Within r²SCAN, neutral interstitial carbon in TiCu2Ge [P4/mmm, #123] (simulation box of 32 atoms) is found to have a largest shift of a host atom of 0.131 Å.
CoPdNi4(11-20) [P3m1, #156] (6.3-Å-thick slab) was studied in GGA-PBEsol, where its net magnetic moment equals 0.82 μB/atom.